First-principles data

compound  space group  case  functional  remark  result
Sr2AlNbO6  Fm-3m  Sn substituting for Nb, 1 in 4  HSE06  -  computed electronic gap between occupied and empty levels 0.000 eV
D03 Mn3Si  -  neutral vacancy on the silicon sublattice, 32-atom supercell  LDA  doubtful: the cells may be in different spin or electronic states, so their differences needn't come from the stated change  D(E) averaged from about 0.4 eV below to about 0.4 eV above E_F 1.246 states/eV per atom; spin polarisation in the vicinity of the Fermi level 23.30 %; total spin magnetic moment of the cell 20.43 μ_B; largest on-site spin moment 1.882 μ_B